Task: estimate the HSE03 result for Ta2WMo2Si3 (tantalum tungsten molybdenum silicide) (C2/c).
Answer: density of states within about 0.4 eV of the Fermi energy 0.394 states/eV per atom